Calculated properties

compound & symmetry & case & theory & computed E_gap [eV] \\
\hline
Hf12Te3S & P1 & +3.6% biaxial strain in the (001) plane, other dimensions held & PBEsol & 0.00 \\